First-principles data

Q: What does rev-vdW-DF2 give for Pb2BiO2 (C2/m, monoclinic)?
A: The magnetic moment is 0.00 μB per atom.

Task: estimate the r2SCAN+rVV10 result for Ba2Au2Te (R-3m, rhombohedral).
Answer: mass density 7.83 g/cm³, decomposition energy ΔEd (compound minus competing phases) 43 meV per atom, atomisation energy per atom 4.18 eV atom⁻¹ and DOS at the Fermi level 0.27 per eV per atom

Q: What does r²SCAN give for LaRu2Ga2C (P4/mmm, tetragonal)?
A: The E_form is -0.47 eV atom⁻¹.

Q: What does Boltzmann equation in PET-MAD, on a structure that the potential relaxed and DFT didn't give for OsP2 (Pnnm) (temperature: 300)?
A: The MLIP-BTE ⟨κ_lat⟩ at 300 K is 36.49 W m-1 K-1, the lattice thermal conductivity along the most conductive direction at 300 K from the Boltzmann transport equation with a machine-learned potential is 37.59 W m-1 K-1, the lowest directional lattice thermal conductivity at 300 K from the Boltzmann transport equation with a machine-learning interatomic potential is 35.44 W m-1 K-1, the ratio of maximum to minimum directional lattice thermal conductivity at 300 K from the Boltzmann transport equation with a machine learning interatomic potential is 1.06, the average isotopically pure lattice thermal conductivity at 300 K (BTE, machine-learning potential) is 37.18 W m-1 K-1 and the average phonon linewidth-to-frequency ratio at 300 K from the Boltzmann transport equation with a machine-learned interatomic potential is 0.6 %.

Task: estimate the r²SCAN result for Ti7Rh9 (C2/m, monoclinic).
Answer: transport spin polarization (negative if minority spins dominate) 0.0 %, smallest unscreened plasma frequency for any polarisation direction 2.29 eV, plasma frequency maximized over polarization directions 2.48 eV, ρ0λ 22.1 10⁻¹⁶ Ω m², resistivity times electron mean free path along the axis where the product is smallest 21.1 10⁻¹⁶ Ω m² and ρλ figure of merit along the least favorable axis 23.6 10⁻¹⁶ Ω m²

Task: estimate the r²SCAN result for Nb2ReTc (Fm-3m, cubic).
Answer: mass density 12.09 g/cm³, decomposition energy ΔEd (compound minus competing phases) -2 meV per atom, atomisation energy per atom 7.06 eV atom⁻¹ and DOS at the Fermi level 0.28 per eV per atom

Task: estimate the PBE result for BaCaOsH6 (F-43m, cubic).
Answer: cell volume per atom 12.8 Å³ per atom

Q: What does r²SCAN give for BaHf4S8 (R-3m, rhombohedral)?
A: The E_form is -1.94 eV atom⁻¹.

Task: estimate the r2SCAN+rVV10, an upper bound result for Sb2S6O21 (P-1, triclinic).
Answer: ferroelectric double-well depth 0.0 meV per atom and polarization switching barrier 0.0 meV per atom

Task: estimate the r²SCAN result for ScNi2GaAl4 (I4/mmm).
Answer: magnetic moment 0.00 μB per atom

Task: estimate the HSE06 result for CaZn2P2 (P-3m1, trigonal).
Answer: calculated Eg (direct) 1.93 eV

Q: What does r²SCAN give for Ba2PbCl6 (Fmm2, orthorhombic)?
A: The E_form is -2.42 eV atom⁻¹.

Q: What does r²SCAN give for CsCl-type YbRu?
A: The cell volume per atom is 18.5 Å³ per atom.

Q: What does r2SCAN, of the electrons alone, at long wavelengths give for NaAl5Ti2O12 (Pbam, orthorhombic)?
A: The refraction index is 1.899 and the refractive index anisotropy (Δn) is 0.190.

Task: estimate the r²SCAN result for Ti5Sn3Se (P63/mcm, hexagonal).
Answer: mass density 6.77 g/cm³, decomposition energy ΔEd (compound minus competing phases) 3 meV per atom, atomisation energy per atom 4.56 eV atom⁻¹ and DOS at the Fermi level 0.55 per eV per atom

Q: What does HSE06 give for beta-Mg2P2O7 (C2/m)?
A: The E_form is -2.66 eV atom⁻¹.

Task: estimate the r²SCAN result for Lu4Nb2O11 (R32).
Answer: magnetic moment 0.00 μB per atom

Q: What does r²SCAN give for Tl2SnS2 (Fddd)?
A: The E_form is -0.44 eV atom⁻¹.

Q: What does r²SCAN give for KAlSn (Pnma, orthorhombic)?
A: The magnetic moment is 0.00 μB per atom.

Task: estimate the PBEsol result for Os2AlSi (Fm-3m, cubic).
Answer: magnetic moment 0.00 μB per atom

Task: estimate the PBEsol result for GeSiO4 (I-4, tetragonal).
Answer: frequency of the most intense Raman mode above 50 cm⁻¹ 382 cm^-1, Raman efficiency of the most intense line above 50 cm⁻¹ 203.6 10⁻⁹ per cm and steradian, total Raman scattering efficiency above 50 cm⁻¹ (excluding LO modes) 267.9 10⁻⁹ per cm and steradian, integrated intensity of the strongest Raman peak relative to the total above 50 cm⁻¹ (LO modes excluded) 76 % and highest Γ-point phonon frequency without LO–TO splitting 992 cm^-1

Task: estimate the r²SCAN result for ZnAlSbTe (Cc, monoclinic).
Answer: electronic part of the relative permittivity at the r²SCAN level 9.32

Q: What does PBEsol give for CaMg6B2 (P3m1, trigonal)?
A: The cell volume per atom is 19.1 Å³ per atom.

Q: What does r2SCAN+rVV10 give for RbNaSe (P4/nmm, tetragonal)?
A: The E_form is -1.31 eV atom⁻¹.

Q: What does r2SCAN+rVV10 give for Lu2CdIn4Sn (I4/mmm)?
A: The calculated Eg is 0.00 eV.

Task: estimate the r2SCAN, of the electrons alone, at long wavelengths result for HgSbS3 (P-1, triclinic).
Answer: refractive index anisotropy (Δn) 0.379 and refraction index 3.060

Q: What does PBEsol give for Li6Co7Al16 (Fm-3m, cubic) (wavelength: 633, thickness: 10)?
A: The minimum ħω_p over polarizations is 2.77 eV, the ωp,mid/ωp,max (principal values) is 1, the reflectance at 633 nm is 36 %, the plasmonic figure of merit −ε′/ε″ at 633 nm is 0.00, the lightness index L* is 69 and the red–green coordinate a* is -2.

Q: What does r2SCAN+rVV10 give for Y2B3C2 (Cmmm, orthorhombic)?
A: The magnetic moment is 0.00 μB per atom.

Q: What does r²SCAN give for La2MgZrO6 (P21/c)?
A: The magnetic moment is 0.00 μB per atom.

Q: What does r2SCAN+rVV10 give for CsZnPSe4 (I222)?
A: The magnetic moment is 0.00 μB per atom.

Task: estimate the r2SCAN+rVV10 result for Sr2Ag (I4/mmm, tetragonal).
Answer: cell volume per atom 36.9 Å³ per atom

Q: What does HSE06 give for Cs2KYF6 (Fm-3m)?
A: The calculated Eg (direct) is 8.91 eV.